First-principles data

We ran r2SCAN+rVV10 with HSE06 band edges on tin on the tellurium site in CdMg₃Te₄ (P4̄3m) (ordered phase of the alloy) and found that its ZPL of the conduction-band-to-defect transition (initial charge state +2) is 1.68 eV, its Franck–Condon relaxation energy on electron trapping by the +2 charge state is 0.92 eV and its full width at half maximum of the emission band at 300 K for electron capture at charge +2 is 0.52 eV.
When 2D NbOBr₂ (monolayer, NbOI₂ prototype) (strain of +2% along the halogen-bridged axis, metal-oxygen chain lattice constant held, relaxed from polar initial positions) is calculated with r2SCAN (remark: not checked against measurements), the cell length along the metal-oxygen chain axis is 3.885 Å, the lattice constant along the direction of the halogen bridges is 7.174 Å, the vertical centre-to-centre distance between the highest and lowest atoms is 4.17 Å, the metal dimerization Δ = d_long − d_short of the M–M distances across the halogen bridges is 1.058 Å, the in-plane P_2D is 142 pC/m and the mean effective charge of a metal cation over its polar off-centre shift is 9.6 e.
When atomic Cu adsorbed on Al/Cu-terminated η2-CuAl(001) (axes b < c < a) is calculated with RPBE//rev-vdW-DF2 (remark: the same calculation in rev-vdW-DF2 missed its lab check), the formation energy with respect to Cu(s) is 0.47 eV.
We ran RPBE on rescaled rev-vdW-DF2 geometries on H out-diffusion at the N-terminated ε-TaN(101̄1) surface (most weakly bound atom of a 9.5 atoms/nm² H adlayer (8 per cell), the rest remaining adsorbed, from its most stable site at a depth of 2.15–4.3 Å to its most stable subsurface site within 2.15 Å of the surface) (remark: not checked against measurements) and found that its E_a (overall, without ZPE) is 2.05 eV.
When the gas-phase protolysis Ru(C2H5)Cp(CO)2 + PH3 → Ru(PH2)Cp(CO)2 + C2H6 is calculated with PW6B95-D3(BJ)//ωB97X-D3(BJ) (remark: the same calculation in ωB97M-V missed its lab check on transition metals' reaction enthalpies), the heat of reaction ΔH at 298 K is -97.0 kJ mol⁻¹.
When a rearranged form of bare C54-TiSi2(001), after adsorbing 15.3 O per nm² (1.57 nm² cell) is calculated with r2SCAN+rVV10 (remark: a rebuilt layer, which a real surface needn't reach), the work function is 4.72 eV and the shift in work function (ΔΦ) caused by the surface modification is 0.21 eV.
When the reaction N2H4* → NH2NH* + H* on Rh(211) precovered with 1.7 acac per nm² (1.78 nm² cell, acac: acetylacetonate) is calculated with r2SCAN+rVV10//rev-vdW-DF2 (remark: the same calculation in rev-vdW-DF2 missed its lab check on clean surfaces' barriers; the slab's lower magnetic state isn't used), the reaction barrier measured from the adsorbed reactant is 0.91 eV and the E_TS − E(separately adsorbed products) is 1.12 eV.
We ran HSE06 on nickel on the tellurium site in paratellurite (TeO₂) (remark: this charge state isn't settled) and found that its minimum Ni–O interatomic distance in charge state 0 is 1.93 Å and its Ni dopant offset from the lattice site at q = 0 is 0.21 Å.
We ran LDA on zinc-blende-type GaN alloyed with Li and Zr at cation fractions of 8.33% and 16.7%, respectively (zero stress, one Ga₃₆Zr₈Li₄N₄₈ special quasirandom structure (SQS)) (remark: not checked against measurements) and found that its unit-cell edge length a is 4.542 Å.
We ran r2SCAN+rVV10 on the 8-formula-unit perovskite BaTiO₃ cell containing 1 Al in place of Ti and 1 H on interstitial sites (most stable configuration found, fully relaxed, P1 symmetry, pseudocubic a ≤ b ≤ c) (remark: this method missed its lab check; the cell is polar, so this may be a frozen ferroelectric's response) and found that its soft-mode frequency ω_s in the a direction is 81 cm⁻¹, its polar soft-mode frequency ω_SM along b is 141 cm⁻¹, its soft-mode frequency ω_s in the c direction is 169 cm⁻¹, its a-axis soft-mode contribution normalized to the a-axis ionic dielectric constant is 0.69, its soft-mode fraction of the ionic dielectric constant along b is 0.19 and its relative contribution of the soft mode to the lattice dielectric constant along c is 0.23.
We ran RPBE + harmonic transition-state theory on rescaled r2SCAN geometries and vibrations on one additional H atom incorporated in an amorphous Ru₈₀P₂₀ matrix (averaged over cells, tunneling neglected) (remark: the same calculation in r2SCAN missed its lab check on diffusion barriers; for H in metallic glasses such barriers are mostly above the measured ones; a learned potential made the glass; may be off by several orders of magnitude) and found that its log10 diffusivity (m²/s, 25 °C) is -17.4, its log10 diffusivity (m²/s, 100 °C) is -15.2 and its log10 diffusivity (m²/s, 400 °C) is -11.4.
When an O atom (bonded to 1 In and 2 Ga; 2.51 Å from the defect) at an O vacancy holding one H (charge -1; as H on metal; the missing O was bonded to 1 In and 2 Ga; nearest metals In at 1.8 Å, Ga at 1.8 Å, Ga at 2.4 Å, Zn at 2.8 Å and In at 2.9 Å) in amorphous oxide with a metal composition of In:Ga:Zn = 2:3:1 is calculated with r2SCAN (remark: not checked against measurements; a learned potential made the glass; metals trap two of the electrons, and in HSE06 such forms are almost never as stable as charge +1; without the cell's charged background, about 0.2 eV higher per unit of positive charge; with the core hole its sign may differ), the ΔE_B(O 1s, initial state) with respect to the pristine-film O average is -0.85 eV and the initial-state O 1s core-level binding energy shift relative to the same atom in the defect-free structure is -0.36 eV.
When a B atom (in BH2; bonded to 2 H, and to 4 W of the surface) of the adsorbed product of the step BH3 → BH2* + H* on bare W(110) (coverage 0.88 per nm²) is calculated with r2SCAN+rVV10 (remark: the product may have lower forms), the length of the B–H bond is 1.24 Å, the shortest B–W bond length to the surface is 2.16 Å, the maximum bond length r_max(B–W_surf) is 2.69 Å and the vertical distance above the highest heavy atom of the adsorbate-free surface is 1.5 Å.
We ran r2SCAN on r2SCAN+rVV10 geometries on the reaction Zn-O + NH3 → Zn-NH2 + H-O of one molecule with one Zn-O bond in amorphous ZnSnO₃ network (a single bond of length 2.01 Å selected for low TS energy, target Zn bound to 4 O, departing O bound to 2 Sn plus 1 Zn at 98° and 132° from the bond) (remark: barely checked against measurements; a learned potential made the glass; other bonds change too; probably about 0.2 eV too low, to judge by coupled cluster on molecules; the search is unsure in glasses with a metal; the energy may include a settling of the glass; a higher saddle may lie on the way) and found that its energy of the transition state with respect to the separated reactants (free molecule and glass) is 0.99 eV.
When hafnium diffusion via vacancies in AlOs (Pm3̄m) (Hf substituting for Os together with an Os vacancy as the initial state, whose lowest-energy solute-vacancy complex places Hf on an Al site) is calculated with optB86b-vdW on r2SCAN geometries (remark: the same calculation in r2SCAN missed its lab check; an upper bound), the Q at fixed vacancy concentration is 2.76 eV.
We ran DD-RSH-CAM on rhenium on the aluminum site in Al₇ScN₈ (Cm) (chemically ordered alloy, 2a site, 4 N neighbors, mean bond length 1.91 Å) (remark: spin-orbit coupling matters here, and is left out; less sure for a partly filled d or f shell) and found that its transition level ε(3+/2+) measured from the VBM is 1.26 eV, its transition level ε(3+/2+) measured down from the CBM is 4.75 eV, its transition level ε(2+/+) measured from the VBM is 2.79 eV, its transition level ε(2+/+) measured down from the CBM is 3.22 eV, its transition level ε(+/0) measured from the VBM is 3.84 eV and its transition level ε(+/0) measured down from the CBM is 2.16 eV.
When the reaction Cl(surface) + 1/2 F2(g) → F(surface) + 1/2 Cl2(g) on mixed Cl/F-terminated Ge(100)-(2×1), made from the one-Cl-per-dimer-atom surface by replacing 3.1 Cl per nm² with F (cell area 1.28 nm²) is calculated with rev-vdW-DF2//r2SCAN+rVV10 (remark: r2SCAN+rVV10 missed its lab check on metals), the mean energy of reaction for building up this coverage from zero is -1.48 eV.
We ran ωB97M-V/SMD//B3LYP-D4 on H₃PO₄-mediated Cd–Se bond scission in the CdSe model cluster Cd(OH)(H₂O)₂-SeH in water (3 additional explicit water molecules, 1 M etchant, direct pathway without adduct formation) (remark: this method missed its lab check; includes the metal's uptake of water; the metal may hold too few waters) and found that its relative Gibbs energy of the pre-reactive complex (25 °C, separated reactants as zero) is -57.5 kJ mol⁻¹, its Gibbs energy of the transition state relative to the separated reactants (2 Cd-O bonds form and Cd-Se breaks, 25 °C) is -14.8 kJ/mol and its Gibbs free energy of the product complex relative to the separated reactants at 25 °C is -22.8 kJ mol⁻¹.
When the band of the Ga-N stretch of N bonded to three Ga and Hf (one mode per cell) at the reacting site after the step Hf(NMe2)4 → Hf(NMe2)3* + NMe2* on bare GaN(101̄0) surface with no adsorbates (simulation cell of 1.0 nm²) is calculated with PBEsol (remark: not checked against measurements; the product may have lower forms), the IR intensity per cell with the field normal to the surface is 44 km/mol.
We ran rev-vdW-DF2 on SiH3SiH2 adsorbed on Si-terminated tetragonal MoSi2(112) precovered with 3.6 (Cp) per nm² (1.65 nm² cell) (remark: this method missed its lab check on clean surfaces; the search may have missed a lower arrangement of the layer; the clean surface's cell may differ in width) and found that its change in adsorbate binding energy from the clean surface (positive = weakened, negative = strengthened) is 1.02 eV.
We ran HSE06 ΔSCF on r2SCAN+rVV10 geometries on an N atom (in CH6AlN2; bonded to 2 H and N, and to Si of the surface) of the adsorbed product of the step O-AlMe2* + N2H4 → O-AlMe(NHNH2)* + CH4 (earlier: AlMe3 monomer binds at O-H and loses Me as CH4) on (101) surface of α-cristobalite SiO₂ with a single-silanol density of 4.9 nm⁻² (surface coverage 0.61 nm⁻²) (remark: not checked against measurements; the product may have lower forms) and found that its N 1s core-level shift with respect to N bound to 2 H and another N in gaseous N₂H₄ is 1.19 eV.
We ran HSE06 on titanium on the aluminum site in rhombohedral AlLaO₃ (R3̄c) (lowest-energy configuration for each charge state) (remark: not checked against measurements) and found that its transition level ε(+/0) measured from the VBM is 4.06 eV.
When the gas-phase ligand exchange Ru(acac)2(CO)2 + SiH2I2 → Ru(acac)I(CO)2 + SiH2IOC(CH3)(CHC(CH3)(O)) (acac: acetylacetonate) is calculated with PBE0-D3(BJ)//ωB97X-D3(BJ) (ωB97X-V for some structures) (remark: not checked against measurements), the activation enthalpy at 298 K relative to the separated reactants on the singlet surface is 56.8 kJ mol⁻¹.
When a C atom (in C4H9O; bonded to 3 H and C; one of 3 alike) of reacted tBuOH (split into C4H9O (on Hf) and H (on O)) on clean (1̄11)-oriented monoclinic HfO₂ surface (surface coverage 0.76 nm⁻²) is calculated with HSE06 ΔSCF on r2SCAN+rVV10 geometries (remark: its lab check passed, but had no case like this; other products may be lower), the BE(C 1s) relative to E_vac of the surface prior to adsorption (single-line experimental calibration) is 289.95 eV.
We ran r2SCAN on scandium on the silicon site in WSi₂ (I4/mmm) and found that its Sc Bader charge is 1.43 e, its magnetic moment on the Sc atom is 0 μB, its defect relaxation volume is 9.3 Å^3, its closest Sc-Si contact is 2.64 Å and its closest Sc-W contact is 2.67 Å.
We ran RPBE//rev-vdW-DF2 on Ir(CH₂CHCH₂)(CO)₃* → Ir(CO)₃* + CH₂CHCH₂* on NH/Ir(211) (NH precoverage = 7.7 nm⁻²) (A = 1.82 nm²) (remark: an adsorbed state may be short-lived; it may split as it lands; the barrier may be far too high, as the path may not begin at the reactant's lowest pose) and found that its reaction barrier measured from the adsorbed reactant is 1.44 eV.
We ran r2SCAN on HSE06 geometries on carbon on the silicon site complexed with titanium on the silicon site in beta-Si₃N₄ (charge -1, spin 1/2, about Cs symmetry, nucleus: Ti with 5 N at 1.93 to 2.42 Å, part of the defect and with the most spin) (remark: transition-metal guests' couplings missed their lab check; the orbital term is left out, and may be large; in a test radical the isotropic part was over 25% off the all-electron value) and found that its A_dip(⁴⁷Ti) (A∥ = A_iso + 2A_dip) is -12.9 MHz.
We ran r2SCAN on nitrogen on the oxygen site in ZrHfO₄ (Pc) (at an O site coordinated by 2 Hf and 1 Zr (mean distance 2.11 Å), magnetic moment 1 μB in charge state +2 and 0 μB in charge state +1, metastable configuration in charge state +2) and found that its generalized coordinate change ΔQ, charge states +2/+1 is 2.82 amu^½ Å and its maximum atomic displacement between charge states +2 and +1 is 0.24 Å.
When one additional O atom incorporated in an amorphous W₅₀Si₂₀N₃₀ matrix (one cell, most stable site, distances to neighboring W atoms 2.04, 2.05, 2.07 and 2.18 Å, without ZPE correction) is calculated with r2SCAN (remark: not checked against measurements; a learned potential made the glass), the lowest site solution energy per atom referenced to gaseous O₂ in its triplet state is -3.55 eV.
When the formation of the [Ag(C₃H₂O₄)(H₂O)₂]⁻ anion by H⁺ release from aqueous [Ag(C₃H₃O₄)(H₂O)₂] (ligand, in any protonation state: malonate) is calculated with DLPNO-CCSD(T)/CBS//B3LYP-D4 plus ωB97M-V/SMD solvation with no outer waters and a literature proton hydration energy (remark: the same calculation in ωB97M-V/SMD missed its lab check; the method's mean absolute error on like measurements is 4.4 log units), the acid dissociation exponent at 25 °C is 9.8.
When a dangling bond on a Si atom back-bonded to three Si atoms, with O added, near the interface between HfSiO₄ and Si(001) (0.6 Å into the silicon from its lower (001) interface with HfSiO₄ (interface 2)) is calculated with HISS (remark: one site in one model; shallow levels aren't counted; a lower structure may be missing; the passivant also bonds to other atoms; the defect moves or rebonds away from this site; includes a wider rearrangement of the stack; its rebonding leaves an atom further out short of a bond), the thermodynamically stable charge state with the Fermi level at the Si valence band maximum is 1 e and the charge state of lowest formation energy at the Si conduction band minimum is -1 e.
When a surface Zn atom (bonded to 4 O; 1.3 Å below the adsorbate-free surface's top heavy atom; one of 2 alike) beside the adsorbed product of the step OH* + H2S → SH* + H2O on hydroxylated wurtzite ZnO(0001) surface with 5.6 OH per nm² in bridge sites (surface coverage 0.92 nm⁻²) is calculated with HSE06 ΔSCF on r2SCAN+rVV10 geometries (remark: its lab check passed, but had no case like this; the slab has an unscreened polarization field; the slab's own field lowers the top's lines by roughly 0.2 eV against the substrate's; its calibration, in a metal, may not carry over; the product may have lower forms), the BE(Zn 2p3/2) relative to E_vac of the surface prior to adsorption (single-line experimental calibration) is 1024.78 eV.